According to r2SCAN meta-GGA, Sn replacing In, plus added F, near the interface of an amorphous HfO$_{2}$ layer on amorphous In$_{2}$O$_{3}$ (a-In$_{2}$O$_{3}$ side of interface 1, d = 3.0 Å) (remark: one site in one model; includes a wider rearrangement of the stack; not checked against measurements) has a fluorine binding energy with respect to interstitial F 5.8 Å into amorphous In$_{2}$O$_{3}$ (positive = bound), Fermi level at the valence-band maximum of amorphous In$_{2}$O$_{3}$ of -0.47 eV.